Calculated properties

amorphous SiO$_2$ with 4.1×10¹⁴ OH/cm², MoCl5 adsorbed on a full inhibitor layer of pivalic acid (bound by tBuCOOH + OH* → C5H9O2* + H2O; 2.8 per nm²), less one molecule per cell,, 1.45 nm² periodic slab model / transition-state theory on optB88-vdW//r2SCAN+rVV10 (remark: not checked against measurements; one patch of a glass that a learned potential made; the slab has a lower form; with estimated vibrations) / Arrhenius activation energy for molecular desorption (400 °C): 1.18 eV / log10 of the rate coefficient for molecular desorption in s⁻¹ at 250 °C: 6.1 / log10 of the rate coefficient for molecular desorption in s⁻¹ at 400 °C: 8.7 / log10 of the rate coefficient for molecular desorption in s⁻¹ at 550 °C: 10.3